Crystal  System  Functional  Remark  Theoretical intrinsic coercivity from the steepest slope of the polarization-reversal path, forward [MV/cm]  Homogeneous-switching coercive field from the path's steepest slope, backward [MV/cm]
polar orthorhombic (Pca21) HfO$_{2}$ with La on 6.25% of the cation sites and W on 3.12% of the cation sites  stress-free, one quasi-random Hf29La2WO64 cell, uniform polarization reversal through the tetragonal structure  LDA  the same calculation in r2SCAN+rVV10 missed its lab check; real films switch at far lower fields  13.0  15.0
wurtzite AlN alloyed with Sc at 27.1% of the cation sites  stress-free, one quasi-random Al35Sc13N48 cell, uniform polarization reversal through the layered hexagonal structure  r²SCAN+rVV10  this method missed its lab check; real films switch at far lower fields  16.1  15.6